Calculated properties

At the PBEsol level, MgIn2GeN4 (Pmm2) shows a formation energy of -0.07 eV/atom.
At the LDA level, BaBiO3 (Pm-3m) (at 16 GPa) shows an electronic DOS in a window of about ±0.2 eV centered on the Fermi energy of 0.142 states/eV per atom.
According to MGGAC, NiAgB2F8 (P-3m1) (remark: doubtful: the average over energy may be far from the value at the Fermi level itself, and can even change the other way) has an electronic DOS in a window of about ±0.4 eV centered on the Fermi energy of 0.304 states/eV per atom.
According to r2SCAN, ScZrP2 (R-3m) has a C13 of 82.57 GPa, a C33 of 195.5 GPa, a C44 of 98.17 GPa, a polycrystalline Poisson's ratio ν (Hill average) of 0.235, a polycrystalline longitudinal elastic wave velocity vl of 7.132 km s⁻¹ and a transverse wave speed cT in a polycrystalline solid of 4.196 km s⁻¹.
According to PBEsol, KCoBr3 (P63/mmc) (spins ferromagnetic) has a formation energy of -0.98 eV/atom.
According to SevenNet-0 (machine-learned potential), brownmillerite-type Sr2In2O5 (-1.5% uniaxial strain along [010]) has an E_strain of 1.357 meV per atom and a uniaxial stress (tension positive) of -1.774 GPa.
According to MS1, Co2PtNi2Al5 (Amm2) has a theoretical bandgap energy of 0.00 eV.
At the PBEsol level, GeTiO3 (P4mm) (at 12 GPa) (remark: doubtful) shows an electron effective mass m* of 0.90 mₑ.
According to SevenNet-0 (machine-learned potential), AgAu3O4 (P1) has a formation energy of -0.08 eV/atom.
At the rVV10 level, TaMnPt6 (P4/mmm) shows a formation energy of -0.53 eV/atom.
According to LDA, MgZn4STe4 (I-4m2) (+3% uniaxial strain along [110]) has an electron effective mass m* of 0.10 mₑ.
At the HSE06 level, Cs2NiTeO6 (P-3m1) (at 8 GPa) shows a theoretical bandgap energy of 3.18 eV.